First-principles data

Formula & Symmetry & System & Theory & Result \\
\hline
Se$_3$Sn$_4$Te & - & two-dimensional structure & HSEsol & computed minimum direct band gap 0.922 eV; hole effective mass m$_h$* harmonically averaged over directions 0.079 m_0 \\
Ag$_3$KS$_2$Se$_2$Zr & Cmm2 & +3% biaxial strain in the (001) plane & hybrid DFT (HSE06) & computed minimum direct band gap 2.912 eV; hole effective mass m$_h$* harmonically averaged over directions 0.871 m_0; elastic strain energy 8.716 meV/atom; average in-plane normal stress (+ tensile, − compressive) 1.534 GPa \\